When the removal of one surface atom as Ag(g) on bare Ag(111) following sulfur adsorption, 4.6 × 10¹⁴ cm⁻² S added (periodic surface cell, 0.86 nm² in area) is calculated with rev-vdW-DF2//r2SCAN+rVV10 (remark: not checked against measurements; a rebuilt layer, which a real surface needn't reach; an upper bound), the removal energy (at the easiest site found, with any ligands taken from the surface) is 2.90 eV.
We ran rev-vdW-DF2//r2SCAN+rVV10 on the removal of one surface atom as GeBr(g) on Ge(111), H-capped at every top Ge atom, with Br in place of 4.8 H per nm² (periodic surface cell, 1.25 nm² in area) (remark: not checked against measurements; an upper bound) and found that its removal energy (at the easiest site found, with any ligands taken from the surface) is 3.98 eV.
When the removal of one surface atom as CO2(g) on initially unpassivated 4H-SiC(11-20) with 29.8 nm⁻² adsorbed O (periodic surface cell, 1.07 nm² in area) is calculated with RPBE//r2SCAN+rVV10 (remark: not checked against measurements; a rebuilt layer, which a real surface needn't reach; an upper bound), the removal energy (at the easiest site found, with any ligands taken from the surface) is -0.89 eV.
We ran RPBE//r2SCAN+rVV10 on the removal of one surface atom as H2O(g) on hydroxyl-terminated monoclinic ZrO2(001) with 7.5 bridging OH/nm², loaded with 1.9 HF/nm² (periodic surface cell, 1.07 nm² in area) (remark: not checked against measurements; an upper bound) and found that its removal energy (at the easiest site found, with any ligands taken from the surface) is 0.37 eV.
When the removal of one surface atom as InI(g) on clean InP(110) surface after uptake of 10.9 I atoms/nm² (periodic surface cell, 1.47 nm² in area) is calculated with HSE06//r2SCAN+rVV10 (remark: not checked against measurements; a rebuilt layer, which a real surface needn't reach; an upper bound), the removal energy (at the easiest site found, with any ligands taken from the surface) is 1.47 eV.
We ran HSE06//r2SCAN+rVV10 on the removal of one surface atom as SiBr2(g) on HBr/Si(111)-(2×2) (adatoms plus rest atoms) at 7.8 HBr nm⁻², from the clean surface (periodic surface cell, 1.53 nm² in area) (remark: not checked against measurements; a rebuilt layer, which a real surface needn't reach; an upper bound) and found that its removal energy (at the easiest site found, with any ligands taken from the surface) is 0.79 eV.
We ran HSE06//r2SCAN+rVV10 on the removal of one surface atom as H2O(g) on hydroxylated hexagonal La2O3(0001) (rearranged, surface OH) with 3.3 HF/nm² adsorbed (periodic surface cell, 1.20 nm² in area) (remark: not checked against measurements; a rebuilt layer, which a real surface needn't reach; an upper bound) and found that its removal energy (at the easiest site found, with any ligands taken from the surface) is 1.25 eV.
When the removal of one surface atom as WO2Cl2(g) on initially bare monoclinic WO3 (001) surface at a HCl coverage of 2.8 nm⁻² (periodic surface cell, 1.08 nm² in area) is calculated with rev-vdW-DF2//r2SCAN+rVV10 (remark: not checked against measurements; an upper bound), the removal energy (at the easiest site found, with any ligands taken from the surface) is 3.53 eV.
We ran RPBE//r2SCAN+rVV10 on the removal of one surface atom as NbF2(g) on NbN(100) from a bare start, with 5.2 N per nm² substituted, each by 3 F (periodic surface cell, 0.78 nm² in area) (remark: not checked against measurements; a rebuilt layer, which a real surface needn't reach; an upper bound; the slab may be too thin) and found that its removal energy (at the easiest site found, with any ligands taken from the surface) is 3.84 eV.
We ran RPBE//r2SCAN+rVV10 on the removal of one surface atom as AuF2(g) on bare Au(100) following fluorine adsorption, 8.9 × 10¹⁴ cm⁻² F added (periodic surface cell, 1.34 nm² in area) (remark: not checked against measurements; a rebuilt layer, which a real surface needn't reach; an upper bound) and found that its removal energy (at the easiest site found, with any ligands taken from the surface) is 1.08 eV.
When the removal of one surface atom as IrO3(g) on bare Ir(100) following oxygen adsorption, 20.4 × 10¹⁴ cm⁻² O added (periodic surface cell, 1.18 nm² in area) is calculated with RPBE//r2SCAN+rVV10 (remark: not checked against measurements; a rebuilt layer, which a real surface needn't reach; an upper bound; r2SCAN+rVV10's magnetism here may be an artefact; this coverage is unstable against its neighbours, or a lower structure was missed), the removal energy (at the easiest site found, with any ligands taken from the surface) is 1.93 eV.
When the removal of one surface atom as H2O(g) on initially bare α-Al2O3(1-102), after adsorbing 6.6 HF per nm² (1.22 nm² cell) is calculated with HSE06//r2SCAN+rVV10 (remark: not checked against measurements; an upper bound), the removal energy (at the easiest site found, with any ligands taken from the surface) is 2.51 eV.